Computed values

* C15 Bi₂K: PBE+D3(BJ) E_f -0.30 eV per atom
* trigonal GaInSb₂ (space group P3m1, #156), +2% biaxial strain parallel to (0001): DFT (PBE) elastic strain energy 6.977 meV per atom, average of the two in-plane principal stresses (tension taken as positive) 1.609 GPa
* orthorhombic GaSBr (space group Pmmn, #59), -3.6% strain along the [010] axis, no transverse cell relaxation: GW (G₀W₀@PBE) calculated direct band gap 2.200 eV
* Fe2CoNi (space group P-6m2): MS2 net spin moment 1.87 Bohr magnetons per atom
* cubic Ga₄Mn (space group Im3̄m, #229), uniaxially strained by -1% along [110]: CHGNet 0.3.0 (machine-learned potential) elastic strain energy 0.208 meV per atom, uniaxial stress (tension positive) -0.415 GPa
* Ga2Al3 (space group C2/m), -1.2% biaxial strain in the (001) plane: DFT (PBE) calculated energy band gap 0.00 eV
* Sn3ZnO4 (space group P4mm): r²SCAN+rVV10 calculated direct band gap 1.926 eV
* rock-salt niobium(III) nitride, at 4.5 GPa: PET-OMAD-S (machine-learned potential) (remark: without LO-TO splitting) highest Γ-point phonon frequency 450 cm^-1
* monoclinic Sn₄GePb₇ (space group Cm, #8): DFT (PBEsol) density of states N(E) averaged over approximately E_F ± 0.4 eV 0.252 states/eV per atom
* orthorhombic Mo₃Nb₃Ti₂ (space group Pmm2, #25), +1.2% biaxial strain parallel to (010): DFT (r2SCAN) cell volume per atom 16.8 Å³/atom
* monoclinic NbW₂CN₂ (space group Cm, #8), Cm ordered phase, 44% dissimilar pairs: TPSS density of states N(E) averaged over approximately E_F ± 0.4 eV 0.383 states/eV per atom
* orthorhombic MoW (space group Cmme, #67), at 6 GPa: PET-OMat-S (machine-learned potential) lowest Γ-point phonon frequency excluding acoustic modes (imaginary reported as negative) 103.5 cm^-1
* rhombohedral GaInB₂N₄ (space group R3m, #160): DFT (PBE) conduction-band effective mass 0.28 m₀
* RuNiAl4 (space group I4/mmm), -1.5% biaxial strain in the (001) plane: WC density of states N(E) averaged over approximately E_F ± 0.2 eV 0.456 states/eV per atom
* orthorhombic W₃ZrSi₄ (space group Pmm2, #25), uniaxially strained by +1% along [010]: DFT (PBE) density of states N(E) averaged over approximately E_F ± 0.2 eV 0.445 states/eV per atom
* YB3O6 (space group Ibam), +1.2% biaxial strain in the (100) plane: HSE06@PBE calculated direct band gap 7.234 eV
* orthorhombic AgCuAu₂Na₁₂O₈ (space group Amm2, #38), -3% biaxial strain parallel to (001): PET-OMat-S (machine-learned potential) elastic strain energy 10.15 meV per atom, average of the two in-plane principal stresses (tension taken as positive) -3.132 GPa
* monoclinic Hg₃Cd₃S₄Se₂ (space group Cm, #8), +1.6% strain along the [100] axis, no transverse cell relaxation: Stillinger-Weber (force field) elastic strain energy 2.067 meV per atom, uniaxial stress (tension positive) 1.584 GPa
* tetragonal HfSiSe₄ (space group P4̄m2, #115): SevenNet-0 (machine-learned potential) E_f -0.54 eV per atom
* wurtzite cadmium monoxide (space group P6₃mc, #186): revPBE+D3(BJ) (remark: doubtful) modulus of rigidity (Hill average) 13.50 GPa, E_Hill 38.61 GPa, elastic stiffness coefficient c11 121.9 GPa, elastic stiffness coefficient c12 95.95 GPa, elastic stiffness coefficient c13 82.79 GPa, elastic stiffness coefficient c33 90.94 GPa
* tetragonal hafnium zirconate (HfZrO₄) (space group P4̄m2, #115), uniaxially strained by +1.6% along [110]: GW (G₀W₀@PBE) calculated energy band gap 5.70 eV
* cubic SnZn₂Hg (space group F4̄3m, #216): DFT (PBE) density of states N(E) averaged over approximately E_F ± 0.2 eV 0.376 states/eV per atom, mean magnitude of the group velocity on the Fermi surface 11.43 10⁵ m/s
* rhombohedral CuNi₂Co (space group R3m, #160), +2.4% strain along the [112̄0] axis, no transverse cell relaxation: PET-OMat-S (machine-learned potential) elastic strain energy 5.925 meV per atom, uniaxial stress (tension positive) 6.925 GPa
* monoclinic ZnCd₅S₅Se (space group P2, #3), uniaxially strained by -1.5% along [001]: SevenNet-l3i5 (machine-learned potential) cell volume per atom 25.6 Å³/atom
* orthorhombic GeSiCSn (space group Pmn2₁, #31): DFT (LDA) (remark: doubtful: it includes the strain energy of another functional's geometry) E_f 0.20 eV per atom
* cubic disilver telluride (Ag₂Te) (space group F4̄3m, #216): revPBE (remark: doubtful: the average over energy may be far from the value at the Fermi level itself, and can even change the other way) density of states N(E) averaged over approximately E_F ± 0.2 eV 0.099 states/eV per atom
* anatase TiO2 (space group I41/amd): DFT (PBE) lowest Γ-point phonon frequency excluding acoustic modes (imaginary reported as negative) 118.3 cm^-1, orientationally averaged electronic relative permittivity ε_r,∞ 6.716, mean long-wavelength refractive index 2.591, linear birefringence (e-ray index minus o-ray index) -0.107 [observed: electronic permittivity = 6.25 (anatase, at 600 nm), refractive index = 2.5 (anatase, rounded value), size of the birefringence = 0.073 (anatase, at 589 nm)]
* rock-salt TiN (space group Fm-3m): revTPSS E_f -1.82 eV per atom [observed: formation enthalpy = -337.9 kJ/mol (B1, 298.15 K)]
* GeSi3O8 (space group Cmmm): HSE06+D3(BJ) calculated energy band gap 5.59 eV
* rhombohedral ZnHg₆SeTe₆ (space group R3m, #160): PET-OMAD-S (machine-learned potential) E_f -0.16 eV per atom
* MgSnO2 (space group P4mm): vdW-DF calculated direct band gap 2.286 eV
* triclinic Sb₄SeTe₅ (space group P1, #1), +1% biaxial strain parallel to (100): PET-OMat-S+D3(BJ) (machine-learned potential) cell volume per atom 31.3 Å³/atom